Simulation summary

Sn2InLu (P4/nmm, No. 129); HSE (remark: doubtful: it includes the strain energy of another functional's geometry); formation enthalpy: -0.35 eV/atom